Simulation summary

PBEsol run on Mg-Mn-Ga compound Mg6MnGa2, (10-10) film, thickness ≈ 14 Å, indices referred to the ordered cell, Al substituted for the outermost Ga finished: calculated electronic band gap = 0.0 eV
PBEsol run on orthorhombic yttrium nickel germanide (YNiGe2) [Cmcm], (001) slab, 4.1 Å thick finished: N(E) within ~0.2 eV of E_F = 0.952 states/eV per atom
TASK run on W2Mo3S9Se, substitutional N impurity at the S site (site 8 of 9) in a sheet, dopant: N, 11.1% (remark: doubtful) finished: E_vac − E_F = 5.8 eV
HISS run on triclinic strontium lutetium oxide (Sr5LuO12) [P1], dopant pair: middle (remark: doubtful: it includes the strain energy of another functional's geometry) finished: pair interaction energy E_int (negative values indicate attraction) = -1.265 eV
HSE06 run on monoclinic Sr4Pt2Cu6PbAs7 [C2], near configuration (remark: doubtful: it includes the strain energy of another functional's geometry) finished: pair interaction energy E_int (negative values indicate attraction) = -0.019 eV
LAK run on monoclinic Zr-V-Co-Cu compound Zr2VCo2Cu [C2/m] finished: N(E) within ~0.4 eV of E_F = 0.963 states/eV per atom
vdW-DF2 run on lithium niobite (LiNbO2), substitutional Pb impurity at the Nb site, substituted fraction x = 1/8 (remark: doubtful: the moment doesn't fit the electron count, so bands are partly filled on this k-mesh) finished: calculated maximum bandgap in the neighbourhood of the Fermi energy = 0.518 eV, calculated HOMO-LUMO energy gap ΔE_HL = 0.000 eV
rev-vdW-DF2 run on triclinic hafnium tantalum selenide (HfTaSe4) [P-1] finished: volume per atom = 23 A^3/atom